DFT results

crystal & symmetry & system & functional & vacuum work function [eV] \\
\hline
Sn4Au & Ccce & (110) slab, 5.7 Å thick film & DFT-LDA & 4.49 \\